At the RPBE on rescaled r²SCAN geometries level, interstitial carbon paired with off-centre substitutional fluorine on the ruthenium site in Ru (space group P6₃/mmc) (96-site supercell, C–F distance 2.36 Å, no shared host neighbors, C coordinated by 5 Ru and F by 3 Ru) (remark: not checked against measurements; may include binding to the vacancy beside F; the interaction reaches far, so further shells and periodic images may matter) shows a pair binding energy (positive when binding is favorable) of 0.749 eV.
At the PBEsol on rescaled r²SCAN geometries level, the C_i-H_i defect pair in RuAl (space group Pm-3m) (CsCl-type, 108 sites, 3.72 Å separation, no host atom shared as a neighbour, C surrounded by 2 Al and 4 Ru, H by 2 Ru and 2 Al) (remark: not checked against measurements) shows a pair binding energy (positive when binding is favorable) of 0.011 eV.
At the r²SCAN level, interstitial C paired with Mn substituting for Mo in Mo (space group Im-3m) (108-site supercell, pair separation 3.52 Å, 2 common host neighbors, C coordinated by 6 Mo) (remark: not checked against measurements; the functionals find different magnetic states; this functional magnetizes the host in some of these cells, perhaps spuriously; the interaction reaches far, so further shells and periodic images may matter) shows a pair binding energy (positive when binding is favorable) of 0.128 eV.
According to PBEsol on rescaled r²SCAN geometries, interstitial N paired with Mn substituting for Ir in Ir (space group Fm-3m) (108-site supercell, pair separation 3.22 Å, 2 common host neighbors, N coordinated by 4 Ir) (remark: not checked against measurements) has a pair binding energy (positive when binding is favorable) of 0.001 eV.